tetragonal Ca$_2$H$_4$Ir (I4/mmm, no. 139) by GGA-PBEsol -> V/N 13 Å³/atom